First-principles data

Within r2SCAN meta-GGA, Ge incorporated on the Al sublattice (GeAl) in tetragonal Ag7Al (P4/mmm, #123) (1 of 4 replaced) (remark: doubtful) is found to have a substitution energy of 0.70 eV.

Within revPBE0, a neutral S-site vacancy (VS) (site 5 of 6) in monoclinic Zn7S6Te (Cm, #8) (42-atom supercell) is found to have a calculated widest gap near the Fermi level of 3.076 eV and a calculated gap between filled and empty levels of 3.076 eV.

Within SG4, a (100)-oriented surface of tetragonal zircon BVO (11.0 Å thick layer) (remark: doubtful: it includes the strain energy of another functional's geometry) is found to have a surface energy of 0.30 J/m².

A (100)-oriented film of CaAgCuSi2 (≈8 Å thick, Ag → Cd substitution at the outermost Ag sites) was studied in HISS, where its density of states within about 0.2 eV of the Fermi level equals 0.255 states/eV per atom.

A (10-10)-oriented surface of rhombohedral PdNiCu2 (R-3m, #166) (5.2 Å thick layer) was studied in SevenNet-l3i5 (machine-learned potential), where its surface energy equals 1.58 J/m².

Within r2SCAN+SOC, Zn substituting for In (11-fold site) in Au7In6Sn2 (R3) (1 in 12) (remark: doubtful: it includes the strain energy of another functional's geometry) is found to have a substitution energy of -0.02 eV.

Within HSE06 hybrid DFT, a neutral Ga vacancy (next to 6 Ga, 1 In and 3 Zn) in Zn6InGa8 (R-3) (30-atom cell, from the pure elements) (remark: doubtful: it includes the strain energy of another functional's geometry) is found to have a defect formation energy of -0.09 eV.

Within HSE06 hybrid DFT, Ag substituting for Zn in BaZnSn2 (C2/c) (1 in 8) is found to have a substitution energy of -0.01 eV.

Within HSE06 hybrid DFT, MgCd2Se2Te (P3m1) is found to have a lattice constant a of 4.401 Å, a lattice constant c of 10.76 Å, a density of 4.919 g/cm³, a mean distance to the nearest neighbour of 2.650 Å and a shortest distance between two atoms of 2.573 Å.

Within r2SCAN+SOC, monoclinic ScHf2Co4Si4 (C2/m, #12) is found to have a density of states within about 0.4 eV of the Fermi level of 0.595 states/eV per atom.

The (11-20) surface of Sc4InGaN2 (P-6m2) (8.0 Å film) was studied in BEEF-vdW, where its work function equals 3.18 eV.

Within MS-PBEl, a (100)-oriented surface of tetragonal Hf2WSi2 (P4/mbm, #127) (16.5 Å thick layer) is found to have a work function of 4.00 eV.

A neutral Ag vacancy in AgSn2GeAs4 (I-42m) (32-atom cell, from the pure elements) was studied in SevenNet-0 (machine-learned potential), where its defect formation energy equals 0.21 eV.

Within DFT (PBEsol), Re incorporated on the Mn sublattice (ReMn) in L21 Co2MnGa (dopant: Re, 12.5%) is found to have a density of states within about 0.4 eV of the Fermi level of 0.602 states/eV per atom, a spin polarisation near the Fermi level of 62.10 %, a net spin moment of the cell of 32.25 μB and a largest spin moment on one atom of 2.757 μB.

A (001)-oriented film of Fe2Pd8Au (≈12-Å-thick layer with the outermost Pd substituted by Ni, indices in the ordered crystal's lattice basis) was studied in HSE06 hybrid DFT (remark: doubtful: the cells may be in different spin or electronic states, so their differences needn't come from the stated change), where its net moment equals 0.89 μB per atom.

A (11-20)-oriented surface of rhombohedral KBiSTe (R3m, #160) (6.4 Å thick layer) was studied in r2SCAN meta-GGA, where its surface energy equals 0.44 J/m².

Within HSE06 hybrid DFT, orthorhombic WNiGe (Pnma, #62) is found to have a density of states within about 0.4 eV of the Fermi level of 0.287 states/eV per atom.

A (100)-oriented surface of tetragonal Sc4Ru3Co (I4/mmm, #139) (6.7 Å thick layer) was studied in r2SCAN+rVV10, where its density of states within about 0.2 eV of the Fermi level equals 0.727 states/eV per atom, its spin polarisation near the Fermi level equals -9.49 % and its largest spin moment on one atom equals 1.586 μB.

tetragonal HfZrTi2Pd4Cu4Al4 (I-42m, #121) was studied in DFT (PBEsol), where its reflectance at 589 nm equals 49.65 %, its refractive index at 589 nm equals 2.799, its extinction coefficient at 589 nm equals 2.794, its refractive index at 193 nm equals 1.189 and its extinction coefficient at 193 nm equals 2.276.

Bi incorporated on the Sn sublattice (BiSn) in trigonal SrSnGe (P3m1, #156) (1 of 9 replaced) was studied in r2SCAN meta-GGA (remark: doubtful), where its substitution energy equals 0.64 eV.

Ga incorporated on the B sublattice (GaB) in cubic AgBC4N4 (silver tetracyanoborate) (P-43m, #215) (1 of 4 replaced) was studied in r2SCAN meta-GGA, where its lattice constant a equals 5.845 Å, its mean distance from the doped site to its 4 nearest neighbours equals 1.948 Å and its change in volume per atom equals 5.363 %.

Within TM, a neutral Li-site vacancy (VLi) in monoclinic RbLiCdS2 (C2/m, #12) (30-atom simulation cell, with respect to the elemental phases) (remark: doubtful: it includes the strain energy of another functional's geometry) is found to have a defect formation energy of 3.37 eV.

Within HSE06 hybrid DFT, a neutral O-site vacancy (VO) (next to 1 Nb and 2 Ni) in tetragonal NiNbO4 (I41md, #109) (36-atom supercell) is found to have a net spin moment of the cell of 8 μB.

Within r2SCAN+D4, the (100) surface of LiBa2AlS4 (P21/m) (13.7 Å film) is found to have an ionization potential of 5.39 eV.